Calculated properties

Compound & Space group & Method & DOS at the Fermi level [per eV per atom] \\
\hline
Ga2Au3Cu3 & R32, rhombohedral & r2SCAN & 0.25 \\
Al2Pt9V & P4/mmm, tetragonal & r2SCAN & 0.62 \\
RhNi2Ba2 & R-3m, rhombohedral & r²SCAN+rVV10 & 0.51 \\
Hf4SiTe5 & C2/m & r²SCAN+rVV10 & 0.40 \\
SnCu4Ca2As3 & P-4m2, tetragonal & r2SCAN & 0.29 \\
Pt2TeSe & R3m & r²SCAN+rVV10 & 0.48 \\
Mn6YGe6 & Immm, orthorhombic & r2SCAN & 0.38 \\
BiPd5Mg2 & Pbam, orthorhombic & r2SCAN & 0.39 \\